{"compound": "monoclinic As2Ga4InP3", "space_group": "Cm", "system": "(010)-oriented surface, d_slab = 7.9 Å", "method": "r2SCAN meta-GGA", "IP [eV]": 5.40}